First-principles data

Formula  Symmetry  Functional  Result
Pd21Ge8  I41/a  r²SCAN  magnetization M 0.00 μB per atom
BaSrZrNbO₆  F-43m  HSE  magnetization M 0.05 μB per atom
NaAs  P2₁2₁2₁  strained cells' stresses (r2SCAN)  longitudinal modulus M passed to AMSET 40 GPa
BaLaCuTe3  Cmcm  a fit to the RPA's screening (on r2SCAN's bands)  screening parameter μ 1.19 Å⁻¹